Relaxed structures from a DFT study of interstitial F at the Ga core of the 30° Shockley partial in GaAs (F-43m)

They can include metastable forms and reference structures, such as a clean host or a free molecule. Learned potentials proposed many of the starting structures, and made any amorphous part.

The defect in the perfect supercell (As288FGa288, charge +1), relaxed in r2SCAN:
577
Lattice="20.8284 -19.6372 0 20.8284 19.6372 0 0 0 16.0337" pbc="T T T"
As 20.825 -17.178 0.004
Ga 23.144 -16.36 0.003
As 16.203 -13.868 0.006
As 23.141 -13.906 0.004
Ga 18.522 -13.067 0.006
Ga 25.456 -13.09 0.004
As 11.565 -10.611 0.004
As 18.518 -10.618 0.003
As 25.455 -10.636 0.004
Ga 13.883 -9.801 0.004
Ga 20.834 -9.807 0.003
Ga 27.769 -9.822 0.004
As 13.885 -7.35 0.003
As 20.832 -7.355 0.003
As 27.768 -7.365 0.004
Ga 30.082 -6.552 0.007
Ga 9.253 -6.536 0.003
Ga 16.201 -6.537 0.003
Ga 23.147 -6.54 0.003
As 9.254 -4.084 0.003
As 16.202 -4.085 0.003
As 23.149 -4.087 0.002
As 30.094 -4.09 0.001
Ga 4.63 -3.271 0.003
Ga 11.57 -3.269 0.003
Ga 18.517 -3.27 0.003
Ga 25.462 -3.269 0.002
Ga 32.418 -3.292 0.011
As 4.627 -0.817 0.003
As 11.57 -0.816 0.003
As 18.517 -0.818 0.003
As 25.463 -0.815 0.002
As 39.349 -0.826 0.019
Ga 0.013 0.003 0.006
Ga 6.942 0.001 0.002
Ga 13.886 -0.002 0.003
Ga 20.832 -0.001 0.003
Ga 27.775 0.007 0.002
As 6.939 2.454 0.003
As 13.885 2.45 0.003
As 20.83 2.452 0.003
As 27.771 2.461 0.003
As 34.687 2.598 0.041
Ga 9.255 3.267 0.003
Ga 16.2 3.264 0.003
Ga 23.143 3.273 0.003
Ga 30.08 3.288 0.007
Ga 37.034 3.326 0.024
As 9.252 5.719 0.003
As 16.2 5.717 0.004
As 23.142 5.727 0.003
As 30.081 5.74 0.004
Ga 11.568 6.528 0.005
Ga 18.515 6.531 0.003
Ga 25.454 6.549 0.003
Ga 32.387 6.579 0.008
As 11.565 8.98 0.005
As 18.516 8.985 0.005
As 25.455 9.003 0.003
Ga 13.884 9.78 0.009
Ga 20.828 9.809 0.004
Ga 27.768 9.825 0.003
As 13.882 12.232 0.01
As 20.829 12.265 0.005
As 27.768 12.279 0.003
Ga 16.215 13.006 0.033
Ga 23.143 13.089 0.003
As 23.144 15.545 0.005
As 37.062 -4.171 0.059
Ga 34.656 0.175 0.12
Ga 19.675 -16.351 2.009
As 19.672 -13.899 2.008
As 26.612 -13.909 2.007
Ga 15.04 -13.064 2.015
Ga 21.988 -13.084 2.008
As 15.042 -10.615 2.009
As 21.986 -10.631 2.007
As 28.926 -10.641 2.007
Ga 10.407 -9.8 2.009
Ga 17.359 -9.804 2.009
Ga 24.3 -9.815 2.008
As 17.359 -7.353 2.007
As 24.3 -7.361 2.007
As 31.239 -7.373 2.008
As 10.41 -7.349 2.008
Ga 33.554 -6.57 2.009
Ga 12.726 -6.536 2.007
Ga 19.674 -6.539 2.007
Ga 26.613 -6.545 2.008
As 5.784 -4.088 2.008
As 12.728 -4.084 2.007
As 19.675 -4.087 2.006
As 26.619 -4.09 2.006
As 33.551 -4.109 2.017
Ga 8.097 -3.267 2.007
Ga 15.044 -3.27 2.007
Ga 21.99 -3.271 2.006
Ga 28.931 -3.272 2.006
Ga 35.846 -3.276 2.009
As 1.159 -0.817 2.011
As 8.097 -0.814 2.007
As 15.044 -0.817 2.007
As 21.991 -0.818 2.006
As 28.936 -0.816 2.003
As 35.876 -0.808 2.002
Ga 3.474 0.004 2.007
Ga 10.413 0 2.007
Ga 17.36 -0.003 2.007
Ga 24.304 0.002 2.006
Ga 31.25 0.002 2.003
Ga 38.187 0.02 2.015
As 3.469 2.458 2.007
As 10.412 2.452 2.007
As 17.358 2.45 2.007
As 24.301 2.456 2.006
As 31.238 2.462 2.008
As 38.186 2.471 2.011
Ga 5.785 3.275 2.006
Ga 12.728 3.264 2.008
Ga 19.672 3.267 2.007
Ga 26.612 3.278 2.007
As 12.727 5.717 2.009
As 19.672 5.72 2.008
As 26.612 5.732 2.007
As 33.543 5.785 2.024
Ga 8.099 6.542 2.007
Ga 15.043 6.526 2.01
Ga 21.985 6.542 2.007
Ga 28.923 6.556 2.009
As 15.044 8.979 2.014
As 21.985 8.997 2.008
As 28.925 9.009 2.007
Ga 10.411 9.807 2.007
Ga 17.362 9.782 2.017
Ga 24.298 9.819 2.007
As 17.37 12.233 2.034
As 24.298 12.274 2.008
Ga 19.674 13.084 2.008
Ga 26.612 13.095 2.007
As 19.669 15.544 2.009
Ga 21.987 16.365 2.007
Ga 33.522 3.349 2.055
Ga 20.83 -19.629 4.012
As 20.828 -17.175 4.012
Ga 23.144 -16.358 4.011
As 16.198 -13.895 4.013
As 23.142 -13.905 4.011
Ga 18.514 -13.08 4.012
Ga 25.458 -13.088 4.011
As 11.563 -10.608 4.017
As 18.514 -10.627 4.011
As 25.457 -10.635 4.011
Ga 13.882 -9.802 4.014
Ga 20.83 -9.812 4.011
Ga 27.771 -9.819 4.012
As 13.884 -7.351 4.012
As 20.83 -7.359 4.011
As 27.771 -7.364 4.011
Ga 9.252 -6.532 4.01
Ga 16.201 -6.538 4.012
Ga 23.144 -6.543 4.011
Ga 30.084 -6.549 4.012
As 9.254 -4.081 4.011
As 16.202 -4.086 4.011
As 23.147 -4.089 4.011
As 30.085 -4.093 4.011
As 37.025 -4.086 4.007
Ga 4.627 -3.269 4.011
Ga 11.57 -3.267 4.011
Ga 18.518 -3.271 4.011
Ga 25.46 -3.271 4.01
Ga 32.394 -3.272 4.018
As 4.627 -0.815 4.012
As 11.571 -0.815 4.011
As 18.518 -0.819 4.011
As 25.463 -0.817 4.01
As 32.401 -0.816 4.011
As 39.342 -0.811 4.012
Ga 6.942 0.004 4.011
Ga 13.886 -0.002 4.011
Ga 20.833 -0.003 4.011
Ga 27.776 0.004 4.01
Ga 34.709 0.011 4.015
As 20.831 2.45 4.01
As 6.94 2.457 4.011
As 13.886 2.451 4.012
As 27.768 2.458 4.011
As 34.71 2.469 4.013
Ga 9.256 3.272 4.011
Ga 16.201 3.264 4.012
Ga 23.143 3.272 4.011
Ga 30.077 3.28 4.013
Ga 37.024 3.291 4.016
As 9.255 5.726 4.011
As 16.202 5.717 4.014
As 23.143 5.726 4.011
As 30.081 5.736 4.012
Ga 11.571 6.539 4.011
Ga 18.516 6.53 4.015
Ga 25.454 6.549 4.011
Ga 32.384 6.582 4.026
As 11.57 8.995 4.011
As 18.519 8.984 4.021
As 25.455 9.003 4.011
Ga 13.885 9.806 4.013
Ga 20.829 9.814 4.012
Ga 27.767 9.825 4.011
As 13.885 12.264 4.014
As 20.828 12.272 4.014
As 27.768 12.279 4.011
Ga 16.195 13.088 4.013
Ga 23.142 13.092 4.012
As 23.14 15.547 4.013
Ga 18.511 16.37 4.011
Ga 19.671 -16.354 6.015
As 19.671 -13.901 6.015
As 26.613 -13.907 6.015
Ga 15.037 -13.076 6.015
Ga 21.987 -13.085 6.015
As 15.041 -10.624 6.015
As 21.986 -10.632 6.015
As 28.928 -10.638 6.015
Ga 10.402 -9.791 6.015
Ga 17.357 -9.809 6.015
Ga 24.301 -9.815 6.015
As 17.358 -7.357 6.015
As 24.301 -7.362 6.015
As 31.242 -7.368 6.015
As 10.408 -7.343 6.015
Ga 33.554 -6.552 6.015
Ga 12.726 -6.534 6.015
Ga 19.673 -6.541 6.015
Ga 26.615 -6.545 6.015
As 5.783 -4.087 6.015
As 12.728 -4.083 6.015
As 19.675 -4.088 6.015
As 26.616 -4.09 6.015
As 33.558 -4.094 6.016
Ga 8.097 -3.266 6.015
Ga 15.044 -3.27 6.015
Ga 21.99 -3.272 6.015
Ga 28.927 -3.272 6.015
Ga 35.867 -3.269 6.016
As 1.155 -0.814 6.015
As 8.098 -0.813 6.015
As 15.045 -0.818 6.015
As 21.991 -0.819 6.015
As 28.931 -0.817 6.015
As 35.872 -0.811 6.016
Ga 3.471 0.005 6.015
Ga 10.414 0.002 6.015
Ga 17.36 -0.004 6.015
Ga 24.305 0.001 6.015
Ga 31.241 0.008 6.016
Ga 38.184 0.012 6.015
As 17.36 2.448 6.015
As 3.47 2.459 6.015
As 10.413 2.455 6.015
As 24.299 2.455 6.015
As 31.24 2.462 6.015
As 38.184 2.465 6.015
Ga 5.785 3.276 6.015
Ga 12.728 3.269 6.015
Ga 19.675 3.262 6.015
Ga 26.61 3.277 6.015
Ga 33.55 3.287 6.015
As 12.728 5.723 6.015
As 19.676 5.715 6.015
As 26.61 5.731 6.015
As 33.552 5.743 6.015
Ga 8.1 6.545 6.015
Ga 15.043 6.536 6.015
Ga 21.986 6.543 6.015
Ga 28.921 6.554 6.015
As 15.043 8.992 6.015
As 21.987 8.998 6.015
As 28.924 9.008 6.015
Ga 10.413 9.813 6.015
Ga 17.355 9.813 6.015
Ga 24.299 9.82 6.015
As 17.355 12.273 6.015
As 24.299 12.275 6.015
Ga 19.669 13.092 6.015
Ga 26.612 13.097 6.015
As 19.667 15.549 6.015
Ga 21.983 16.368 6.015
Ga 20.83 -19.629 8.019
As 20.828 -17.175 8.018
Ga 23.144 -16.358 8.019
As 16.198 -13.895 8.018
As 23.142 -13.905 8.019
Ga 18.514 -13.08 8.018
Ga 25.458 -13.088 8.019
As 11.563 -10.607 8.012
As 18.514 -10.627 8.019
As 25.457 -10.634 8.019
Ga 13.882 -9.801 8.016
Ga 20.83 -9.812 8.019
Ga 27.771 -9.819 8.019
As 13.885 -7.351 8.018
As 20.83 -7.359 8.019
As 27.771 -7.364 8.019
Ga 9.252 -6.532 8.02
Ga 16.201 -6.537 8.018
Ga 23.144 -6.543 8.019
Ga 30.084 -6.549 8.018
As 9.254 -4.081 8.019
As 16.202 -4.086 8.019
As 23.147 -4.089 8.02
As 30.085 -4.093 8.019
As 37.025 -4.085 8.025
Ga 4.627 -3.269 8.019
Ga 11.57 -3.267 8.019
Ga 18.518 -3.271 8.019
Ga 25.46 -3.271 8.02
Ga 32.394 -3.272 8.013
As 4.627 -0.815 8.018
As 11.571 -0.815 8.019
As 18.518 -0.819 8.019
As 25.463 -0.817 8.021
As 32.401 -0.816 8.021
As 39.342 -0.811 8.019
Ga 6.942 0.004 8.019
Ga 13.886 -0.002 8.019
Ga 20.833 -0.003 8.02
Ga 27.776 0.004 8.021
Ga 34.709 0.011 8.017
As 6.94 2.457 8.019
As 13.886 2.451 8.018
As 20.831 2.45 8.02
As 27.768 2.458 8.018
As 34.71 2.47 8.017
Ga 9.256 3.272 8.019
Ga 16.201 3.264 8.018
Ga 23.143 3.272 8.019
Ga 30.077 3.281 8.017
Ga 37.024 3.291 8.014
As 9.255 5.726 8.019
As 16.202 5.716 8.017
As 23.143 5.726 8.019
As 30.081 5.736 8.017
Ga 11.571 6.539 8.019
Ga 18.517 6.53 8.014
Ga 25.454 6.549 8.019
Ga 32.384 6.583 8.002
As 11.57 8.995 8.019
As 18.52 8.983 8.009
As 25.455 9.003 8.019
Ga 13.885 9.806 8.018
Ga 20.829 9.814 8.018
Ga 27.767 9.825 8.019
As 13.885 12.264 8.017
As 20.829 12.271 8.016
As 27.768 12.279 8.019
Ga 16.195 13.089 8.018
Ga 23.142 13.092 8.018
As 23.14 15.547 8.018
Ga 18.511 16.37 8.02
Ga 19.675 -16.351 10.021
As 19.672 -13.899 10.022
As 26.612 -13.909 10.023
Ga 15.04 -13.063 10.015
Ga 21.988 -13.084 10.022
As 15.042 -10.615 10.021
As 21.986 -10.631 10.023
As 28.926 -10.641 10.023
Ga 10.407 -9.8 10.021
Ga 17.359 -9.804 10.021
Ga 24.301 -9.815 10.022
As 17.359 -7.353 10.023
As 24.301 -7.361 10.023
As 31.239 -7.373 10.023
As 10.41 -7.349 10.022
Ga 33.554 -6.57 10.022
Ga 12.726 -6.536 10.023
Ga 19.675 -6.539 10.023
Ga 26.613 -6.545 10.022
As 5.784 -4.088 10.022
As 12.728 -4.084 10.023
As 19.676 -4.087 10.024
As 26.619 -4.089 10.025
As 33.551 -4.109 10.015
Ga 8.098 -3.267 10.023
Ga 15.044 -3.27 10.023
Ga 21.99 -3.271 10.024
Ga 28.932 -3.272 10.025
Ga 35.846 -3.276 10.025
As 1.159 -0.817 10.02
As 8.097 -0.814 10.023
As 15.044 -0.817 10.023
As 21.991 -0.818 10.024
As 28.937 -0.815 10.027
As 35.875 -0.807 10.031
Ga 3.474 0.004 10.023
Ga 10.413 0 10.023
Ga 17.36 -0.003 10.023
Ga 24.304 0.002 10.024
Ga 31.25 0.002 10.028
Ga 38.187 0.02 10.016
As 3.469 2.457 10.023
As 10.412 2.452 10.023
As 17.358 2.45 10.023
As 24.301 2.456 10.024
As 31.238 2.463 10.021
As 38.186 2.471 10.019
Ga 5.785 3.275 10.024
Ga 12.727 3.264 10.022
Ga 19.672 3.267 10.023
Ga 26.612 3.278 10.023
Ga 33.52 3.352 9.972
As 12.727 5.717 10.021
As 19.673 5.721 10.022
As 26.612 5.732 10.023
As 33.542 5.788 10.005
Ga 8.099 6.542 10.023
Ga 15.043 6.526 10.02
Ga 21.985 6.542 10.023
Ga 28.923 6.556 10.021
As 15.044 8.979 10.017
As 21.985 8.997 10.022
As 28.925 9.009 10.023
Ga 10.411 9.807 10.023
Ga 17.362 9.781 10.012
Ga 24.298 9.819 10.023
As 17.371 12.231 9.996
As 24.298 12.274 10.022
Ga 19.674 13.083 10.022
Ga 26.612 13.095 10.023
As 19.669 15.543 10.021
Ga 21.987 16.365 10.023
Ga 34.655 0.185 11.909
As 20.825 -17.178 12.027
Ga 23.143 -16.36 12.028
As 16.203 -13.867 12.024
As 23.141 -13.906 12.027
Ga 18.522 -13.066 12.024
Ga 25.457 -13.09 12.027
As 11.566 -10.611 12.026
As 18.518 -10.617 12.027
As 25.455 -10.636 12.027
Ga 13.883 -9.801 12.026
Ga 20.834 -9.807 12.027
Ga 27.769 -9.822 12.026
As 13.885 -7.35 12.027
As 20.833 -7.355 12.028
As 27.769 -7.364 12.026
Ga 30.082 -6.552 12.024
Ga 9.253 -6.536 12.027
Ga 16.201 -6.537 12.027
Ga 23.147 -6.54 12.028
As 37.063 -4.176 11.972
As 9.254 -4.084 12.027
As 16.202 -4.085 12.028
As 23.149 -4.087 12.028
As 30.096 -4.089 12.03
Ga 4.63 -3.271 12.027
Ga 11.57 -3.269 12.027
Ga 18.517 -3.27 12.028
Ga 25.462 -3.269 12.028
Ga 32.419 -3.291 12.021
As 4.627 -0.817 12.027
As 11.57 -0.816 12.027
As 18.517 -0.818 12.028
As 25.463 -0.815 12.028
As 32.422 -0.817 12.044
As 39.348 -0.827 12.011
Ga 0.013 0.002 12.025
Ga 6.942 0.001 12.028
Ga 13.886 -0.002 12.027
Ga 20.832 -0.001 12.028
Ga 27.775 0.007 12.028
As 6.939 2.454 12.028
As 13.885 2.45 12.027
As 20.831 2.452 12.028
As 27.771 2.461 12.028
As 34.685 2.604 11.986
Ga 9.255 3.267 12.027
Ga 16.2 3.264 12.027
Ga 23.143 3.273 12.028
Ga 30.08 3.288 12.023
Ga 37.034 3.327 12.005
As 9.252 5.719 12.027
As 16.2 5.717 12.027
As 23.142 5.727 12.027
As 30.081 5.741 12.026
Ga 11.568 6.528 12.026
Ga 18.515 6.531 12.027
Ga 25.455 6.549 12.027
Ga 32.387 6.579 12.021
As 11.565 8.98 12.026
As 18.516 8.985 12.025
As 25.455 9.003 12.027
Ga 13.884 9.78 12.021
Ga 20.828 9.809 12.026
Ga 27.768 9.825 12.027
As 13.882 12.231 12.021
As 20.829 12.265 12.025
As 27.768 12.279 12.027
Ga 16.216 13.003 11.996
Ga 23.143 13.089 12.028
As 23.144 15.545 12.025
Ga 18.534 16.347 12.041
Ga 19.695 -16.328 14.032
As 19.676 -13.882 14.032
As 26.603 -13.918 14.032
Ga 15.041 -13.062 14.032
Ga 21.995 -13.077 14.032
As 28.906 -10.663 14.032
As 15.042 -10.614 14.032
As 21.989 -10.625 14.032
Ga 10.407 -9.8 14.032
Ga 17.36 -9.803 14.032
Ga 24.304 -9.812 14.032
As 17.359 -7.352 14.032
As 24.304 -7.359 14.032
As 31.19 -7.431 14.032
As 10.411 -7.35 14.032
Ga 33.499 -6.691 14.032
Ga 12.727 -6.536 14.032
Ga 19.675 -6.538 14.032
Ga 26.617 -6.543 14.032
As 33.468 -4.256 14.033
As 5.784 -4.089 14.032
As 12.728 -4.084 14.032
As 19.675 -4.086 14.032
As 26.622 -4.087 14.032
Ga 35.852 -3.895 14.032
Ga 8.098 -3.268 14.032
Ga 15.043 -3.27 14.032
Ga 21.99 -3.27 14.032
Ga 28.934 -3.269 14.032
F 35.463 -1.987 14.003
As 1.157 -0.82 14.032
As 8.097 -0.816 14.032
As 15.044 -0.817 14.032
As 21.99 -0.816 14.032
As 28.937 -0.813 14.032
As 35.873 -0.159 14.031
Ga 3.474 0.001 14.032
Ga 10.413 -0.001 14.032
Ga 17.359 -0.003 14.032
Ga 24.303 0.003 14.032
Ga 31.244 0.019 14.032
Ga 38.324 0.072 14.032
As 3.466 2.454 14.032
As 10.411 2.452 14.032
As 17.358 2.45 14.032
As 24.301 2.457 14.032
As 31.238 2.472 14.032
As 38.184 2.523 14.032
Ga 5.781 3.268 14.032
Ga 12.727 3.264 14.032
Ga 19.672 3.266 14.032
Ga 26.613 3.279 14.032
Ga 33.528 3.338 14.031
As 12.726 5.717 14.032
As 19.673 5.72 14.032
As 26.612 5.733 14.032
As 33.547 5.779 14.032
Ga 8.089 6.525 14.032
Ga 15.042 6.527 14.032
Ga 21.985 6.542 14.032
Ga 28.923 6.556 14.032
As 15.042 8.98 14.032
As 21.985 8.997 14.032
As 28.925 9.009 14.032
Ga 10.389 9.763 14.032
Ga 17.358 9.788 14.032
Ga 24.298 9.819 14.032
As 17.36 12.243 14.032
As 24.299 12.273 14.032
Ga 19.674 13.068 14.032
Ga 26.613 13.095 14.032
As 19.687 15.527 14.032
Ga 21.999 16.363 14.032
As 32.42 -0.819 16.02
Ga 18.535 16.348 16.023
